DFT results

Calculations on Y$_{4}$Sc$_{3}$AlN$_{8}$ (space group P2/m, no. 10) with PET-OMat-S (machine-learned potential) yield a mean atomic volume of 12.8 A^3/atom.

Calculations on a freestanding sheet of ordered In$_{0.5}$Ga$_{0.5}$Se (-0.75% in-plane biaxial strain) with HSE06 hybrid DFT (remark: doubtful) yield a CBM depth below vacuum of 4.13 eV.

With CHGNet 0.3.0 (machine-learned potential), we obtain for CsLaNF (space group R3m, no. 160) (+1.5% uniaxial deformation along [11-20]) a mean atomic volume of 23.1 A^3/atom.

With PET-MAD-S 1.6 (machine-learned potential), we obtain for Cd$_{4}$SSe$_{2}$Te (space group Pm, no. 6) (biaxially strained by +2.25% in the (010) plane) a mean atomic volume of 30.0 A^3/atom.

Calculations on YSc$_{2}$InN$_{4}$ (space group R-3m, no. 166) with DFT (PBEsol) yield a Debye temperature from elastic constants of 645.1 K.

With DFT (PBEsol), we obtain for GeZr$_{2}$SnO$_{8}$ (space group Amm2, no. 38) an effective mass of electrons of 0.30 m_e.

With DFT-LDA, we obtain for Pb$_{2}$SnTiO$_{6}$ (space group R3m, no. 160) an effective mass of electrons of 0.86 m_e.

Calculations on Ge$_{8}$Si$_{7}$C (space group Cm, no. 8) (-2.4% strain along the [001] axis, no transverse cell relaxation) with DFT (PBE) yield a calculated bandgap energy of 0.00 eV.

With r²SCAN+rVV10, we obtain for MgLu2Al (space group Fm-3m) an incompressibility of 64 GPa.

With revPBE+D3, we obtain for In$_{2}$GaAs$_{3}$ (space group I-4m2, no. 119) a mean atomic volume of 27.5 A^3/atom.

Calculations on beta-tin nitride with r2SCAN meta-GGA yield a polycrystalline shear modulus in the Voigt-Reuss-Hill approximation of 38.39 GPa, a VRH Young's modulus of 104.5 GPa, an elastic modulus C$_{11}$ of 165.5 GPa, an elastic modulus C$_{12}$ of 113.0 GPa and an elastic modulus C$_{13}$ of 78.02 GPa. Experiment gives Sn3N4 (γ, spinel, Fd-3m) a shear modulus of 64 GPa (nanoindentation).

With DFT-LDA, we obtain for CoGeH3 (space group Cmcm) a N(E) within ~0.2 eV of E$_{F}$ of 0.316 states/eV per atom.

Calculations on Sr2TiSnO6 (space group Amm2) with LDA+U yield a reciprocal of the direction-averaged inverse hole effective mass of 1.158 m_e.

With optB88-vdW, we obtain for PdIn$_{3}$ (space group I4/mmm, no. 139) a mean atomic volume of 22.4 A^3/atom.

With DFT (PBEsol), we obtain for Pb4S2SeTe (space group P3m1) (remark: without LO-TO splitting) a highest optical phonon frequency at Γ of 225 cm⁻¹.

Calculations on Cd$_{2}$Zn$_{2}$S$_{3}$Se (space group P3m1, no. 156) with Stillinger-Weber (force field) yield an elastic modulus C$_{44}$ of 36.96 GPa, a polycrystalline Poisson's ratio ν (Hill average) of 0.265, a speed of sound (longitudinal, polycrystalline) of 5.085 km s⁻¹, an isotropic aggregate V$_{S}$ of 2.876 km s⁻¹ and a Debye temperature from elastic constants of 334.5 K.

With DFT (PBEsol), we obtain for AlB$_{3}$As$_{4}$ (space group P-43m, no. 215) (biaxially strained by -4.5% in the (001) plane) a mean atomic volume of 14.9 A^3/atom.

With HSE06@PBE, we obtain for cubic perovskite yttrium orthoaluminate a calculated direct band gap of 5.376 eV.

Calculations on Mg5In (space group P-62m) with SCAN yield a calculated bandgap energy of 0.00 eV.

Calculations on ordered AlAs$_{0.75}$Sb$_{0.25}$ (space group R3m, no. 160) with SevenNet-0 (machine-learned potential) yield a lowest zone-centre optic mode frequency (negative when imaginary) of 46.63 cm⁻¹.

Calculations on CaMgV$_{2}$P$_{4}$ (space group P4/mmm, no. 123) with DFT (PBEsol) yield a N(E) within ~0.2 eV of E$_{F}$ of 0.770 states/eV per atom, a spin polarisation of the electronic states near the Fermi level of 71.82 % and a maximum spin magnetic moment on a single atom of 1.283 μ_B.

Calculations on copper scandium oxide (CuScO$_{2}$) (space group P4/mmm, no. 123) with LDA+U yield a N(E) within ~0.2 eV of E$_{F}$ of 0.279 states/eV per atom and a mean carrier speed at the Fermi energy of 5.139 10⁵ m/s.

Calculations on Ga$_{6}$AlP$_{3}$As$_{4}$ (space group R3m, no. 160) (+1.5% uniaxial deformation along [11-20]) with r2SCAN meta-GGA yield an effective mass of electrons of 0.20 m_e.

With DFT (PBE), we obtain for CsLaTi$_{2}$O$_{6}$ (space group P4/mmm, no. 123) (remark: doubtful) an effective mass of electrons of 0.66 m_e.

Calculations on RuCo (space group Pm) with vdW-DF (remark: doubtful: it includes the strain energy of another functional's geometry) yield an E$_{f}$ of 0.23 eV atom⁻¹.

With r2SCAN meta-GGA, we obtain for ReMoS2Te2 (space group P3m1) (-2% biaxial strain in the (0001) plane) a N(E) within ~0.2 eV of E$_{F}$ of 0.384 states/eV per atom.

Calculations on a freestanding sheet of thallium gallium disulfide (TlGaS$_{2}$) with DFT (PBE) (remark: doubtful) yield an E$_{vac}$ − E$_{VBM}$ of 5.62 eV.

With vdW-DF-C09, we obtain for LaYAl$_{2}$O$_{6}$ (space group R32, no. 155) (remark: doubtful) a reciprocal of the direction-averaged inverse hole effective mass of 0.985 m_e.

With PET-OMat-S (machine-learned potential), we obtain for SnCSi (space group C2/m, no. 12) a lowest zone-centre optic mode frequency (negative when imaginary) of 124.3 cm⁻¹.

Calculations on Ga$_{3}$Al$_{3}$N$_{5}$As (space group Cm, no. 8) (biaxially strained by +2% in the (010) plane) with DFT (PBE) (remark: doubtful) yield a N(E) within ~0.4 eV of E$_{F}$ of 0.061 states/eV per atom.

With DFT (PBEsol), we obtain for β-titanium a N(E) within ~0.2 eV of E$_{F}$ of 2.167 states/eV per atom, a mean carrier speed at the Fermi energy of 3.102 10⁵ m/s and an E − E$_{hcp}$ of 104.2 meV/atom.

Calculations on NaO (space group P-62m) (-0.8% biaxial strain in the (11-20) plane) with DFT (PBE) yield a strain energy of 0.703 meV/atom and a direction-averaged in-plane stress σ$_{ip}$ (positive for tension) of -0.864 GPa.